1. SrNi2Ga3 (space group P6/mmm): MS0 formation energy per atom -0.40 eV atom⁻¹